Calculated properties

* Ba4Sn2Sb5 (space group P2/m): GGA-PBEsol ΔE_f -0.76 eV atom⁻¹